Computed values

antimony telluride in P-3m1, No. 164 | SCAN+rVV10 | calculated direct band gap: 0.227 eV